crystal & space group & case & experiment & method & remark & result \\
\hline
monoclinic ThZrTiO$_{6}$ & Cm & - & - & DFT-r2SCAN & - & computed widest band gap in the vicinity of the Fermi level 3.692 eV; computed energy gap between occupied and unoccupied states 3.692 eV \\
tetragonal Ba$_{2}$OTe & P4/nmm & Sb$_\text{Te}$, 12.5% Sb & - & DD-RSH-CAM & - & computed energy gap between occupied and unoccupied states 1.308 eV; total spin magnetic moment of the cell 1 μ_B; largest single-site spin moment (m$_{max}$) 0.465 μ_B \\
monoclinic ZrReS$_{4}$ & C2/m & nanosheet, 2 layers & - & DFT-r2SCAN & doubtful: the gap is so narrow that the bands may be crossed or inverted & computed energy band gap 0.04 eV \\
tetragonal RhPt$_{2}$Zn$_{4}$ & I4/mmm & - & - & vdW-DF3-opt1 & - & E$_{form}$ -0.44 eV atom⁻¹ \\
orthorhombic Fe$_{5}$Ga & Cmmm & - & - & OFR2 & - & net spin moment 2.00 Bohr magnetons per atom \\
orthorhombic Cd$_{4}$Hg$_{2}$S$_{5}$Te & C222 & neutral V$_\text{Cd}$, 24-atom cell, from the pure elements & - & DFT-PBEsol & - & ΔE$_{f}$ 3.16 eV \\
monoclinic MgCoF$_{5}$ & C2/c & neutral V$_\text{F}$ (site 3 of 3), 28-atom cell & - & DFT-HSE06 & not the ground state & computed energy gap between occupied and unoccupied states 0.253 eV; total spin magnetic moment of the cell 15 μ_B; largest single-site spin moment (m$_{max}$) 3.317 μ_B \\
tetragonal ordered In$_{0.25}$Ga$_{0.75}$As$_{0.5}$Sb$_{0.5}$ & P$\bar{4}$m2 & - & - & DFT-PBEsol & - & atomic volume 27.0 Å³ per atom \\
cinnabar (HgS) & - & Pb$_\text{Hg}$, 1 in 12 & undoped HgS (cinnabar (alpha), P3121): band gap = 2.1 eV (direct) & DFT-HSE06 & - & computed widest band gap in the vicinity of the Fermi level 1.789 eV; computed energy gap between occupied and unoccupied states 1.789 eV \\
orthorhombic AgInSe$_{2}$(100) & Pna2$_{1}$ & 14.6 Å film & - & rMS-RPBEl & - & ionization energy 5.44 eV \\
LaAu4AgGa2 & R-3m & (11-20) surface, 11.1 Å film & - & HSEsol & - & computed energy band gap 0.00 eV \\
trigonal Y$_{6}$CoSn$_{2}$ & P31m & neutral Y$_\text{Sn}$, 27-atom cell & - & DFT-PBEsol & - & electronic DOS in a window of about ±0.4 eV centered on the Fermi energy 1.111 states/eV per atom \\